DFT results

Calculations on O on Cl's site in Pb2NbO2(SeO3)2Cl (P21) with DFT-HSE06 yield a transition level above valence band (+1/0) of 0.88 eV, a transition level below conduction band (+1/0) of 2.72 eV, a transition level above valence band (0/-1) of 1.18 eV and a transition level below conduction band (0/-1) of 2.42 eV.